Calculated properties

r²SCAN gives Ca4AlTaO8 (space group P21/c) a formation energy of -3.29 eV atom⁻¹.

r²SCAN predicts that SmPd5Si (space group No. 123) has a formation energy of -0.81 eV atom⁻¹.

r²SCAN gives KC2Sb (space group P21/m) a formation energy of -0.24 eV atom⁻¹.

r²SCANh predicts that YbHf6O10N2 (space group No. 1) has a formation energy of -3.40 eV atom⁻¹.

r²SCAN gives CrB-type ZrCu a formation energy of -0.13 eV atom⁻¹.

r²SCAN+D4 predicts that Hf2Te7 (space group P21/m) has a formation energy of -0.64 eV atom⁻¹.

When Al2O3 (phase not stated) is measured, the formation enthalpy is -1676 kJ/mol (298.15 K). r²SCAN predicts that aluminum oxide (Al2O3) (space group No. 14) has a formation energy of -3.27 eV atom⁻¹.

r²SCAN predicts that LiHg2GaSe4 (space group No. 33) has a formation energy of -0.65 eV atom⁻¹.

r²SCAN gives InTaO3 (space group C2/c) (no spin) a formation energy of -2.44 eV atom⁻¹.

r²SCAN+rVV10 gives Ba3Pb2O3 (space group No. 63) a formation energy of -2.10 eV atom⁻¹.

r²SCANh predicts that CuTi15O32 (space group No. 12) has a formation energy of -3.14 eV atom⁻¹.

HSEsol gives Ag12Mg5PdSi6Se24 (space group No. 5) a formation energy of -0.56 eV atom⁻¹.

r²SCAN+U predicts that NaNd3CuHf(SO4)4(TeO3)4 (space group No. 1) has a formation energy of -2.11 eV atom⁻¹.

r²SCAN+rVV10 gives RbSiF5 (space group No. 160) a formation energy of -3.40 eV atom⁻¹.

r²SCAN+rVV10 gives GdCuHg22Cd8S32 (space group No. 111) a formation energy of -0.41 eV atom⁻¹.

r²SCAN gives CoNi2Si3 (space group No. 65) a formation energy of -0.37 eV atom⁻¹.